Y2Mn6O9 (space group P-31m) (u: 6.2, double counting: following, kelvin: 600) was studied in PBEsol+DMFT at 600 K with U = 6.2 eV, paramagnetic, where its paramagnet's gap by DMFT equals 3.6 eV, its paramagnet's largest lasting local moment along one axis by DMFT equals 4.8 μB and its largest instantaneous local moment along one axis by DMFT equals 4.86 μB. NaFe(SeO4)2 (space group C2/m) was studied in r²SCAN+U, where its density equals 3.78 g/cm³. Within PBE, ZrNbF6 (space group Fm-3m, No. 225) is found to have an energy of formation of -3.1 eV/atom. Within r2SCAN, Ni3GeP2 (space group Cc, No. 9) is found to have a centre of the filled Ni d states of -2.83 eV. Within r2SCAN, Hg3F7 (space group C2/m, No. 12) is found to have a net moment of 0.0 μB/atom. Within r2SCAN, NaLuMo2O8 (space group P2, No. 3) is found to have a density of 5.81 g/cm³ and a cohesive energy of 5.83 eV/atom. Mn9Be5Si13 (space group I4mm, No. 107) was studied in r2SCAN (remark: the magnetic order is undecided), where its net moment equals 0.0 μB/atom. orthorhombic BeSiN2 (space group Pna2_1, No. 33) was studied in HSE06, where its calculated band gap equals 6.5 eV. Within HSE06, BeHfO3 (space group R-3c, No. 167) is found to have a calculated band gap of 6.4 eV. ZrTi2N (space group Cmmm, No. 65) was studied in r2SCAN, where its energy of formation equals -1.1 eV/atom. Lu2CI2 (space group Ibam, No. 72) was studied in r²SCAN+rVV10, where its volume equals 30 Å³/atom. LiCaCu2As2 (space group P6_3/mmc, No. 194) was studied in PBE, where its net moment equals 0.0 μB/atom. K2LiCu3S4 (space group C222, No. 21) was studied in r2SCAN, where its energy above competing phases equals 10 meV/atom. Within HSEsol, LaSeBr (space group R-3m, No. 166) is found to have a calculated band gap of 3.7 eV. LiAgCu2I4 (space group P-42m) was studied in HSE06, where its calculated least direct gap equals 3.07 eV. Si2H3 (space group Cmce) was studied in PBE, where its energy of formation equals 0.0 eV/atom.